[DFT (r2SCAN)] monoclinic potassium actinium copper oxide (KAcCuO3) (C2/m): formation energy = -2.16 eV atom⁻¹
[DFT (r2SCAN)] tetragonal SrNb2Ir2 intermetallic (I4/mmm): bulk modulus = 141 GPa